1. KLaTi2O6 [No. 38], P_O defect (site 1 of 3), 16.7% P: DFT (PBE) calculated HOMO-LUMO energy gap ΔEHL 0.000 eV
2. K6MnO4 [No. 186]: DFT (PBEsol) calculated HOMO-LUMO energy gap ΔEHL 0.000 eV